Computed values

MgCd4S3Se2 (C2/m) / GGA-PBEsol / formation energy from the elements -0.7 eV/atom
C7H4Br2Se (P21/m) / DFT-LDA (remark: doubtful: it includes the strain energy of another functional's geometry) / formation energy from the elements 0.2 eV/atom